| crystal | symmetry | method | result |
|---|---|---|---|
| VTaC2 | #166 | r2SCAN | EFG tensor eigenvalue V_zz for Ta 3.19 ×10²¹ V/m²; η of the EFG at Ta 0.25; Ta quadrupolar coupling magnitude 244 MHz; position of the highest-frequency peak in the tantalum NQR spectrum 52.0 MHz; EFG tensor eigenvalue V_zz for V -0.73 ×10²¹ V/m²; η of the EFG at V 0.71 |
| Y8P3Te3S | #166 | r²SCAN+rVV10 | EFG tensor eigenvalue V_zz for P -0.51 ×10²¹ V/m²; η of the EFG at P 0.49; EFG tensor eigenvalue V_zz for Te -3.58 ×10²¹ V/m²; η of the EFG at Te 0.78; EFG tensor eigenvalue V_zz for S -0.37 ×10²¹ V/m²; η of the EFG at S 0.00 |
| FrGa(SO4)2 | P-3 | r2SCAN | EFG tensor eigenvalue V_zz for S -3.00 ×10²¹ V/m²; η of the EFG at S 0.00; S quadrupolar coupling magnitude 5.03 MHz; position of the highest-frequency peak in the sulfur NQR spectrum 2.52 MHz |
| SnGaSr2 | #38 | r2SCAN | EFG tensor eigenvalue V_zz for Ga -2.54 ×10²¹ V/m²; η of the EFG at Ga 0.03; Ga quadrupolar coupling magnitude 10.5 MHz; position of the highest-frequency peak in the gallium NQR spectrum 5.24 MHz; EFG tensor eigenvalue V_zz for Sn -7.76 ×10²¹ V/m²; η of the EFG at Sn 0.95 |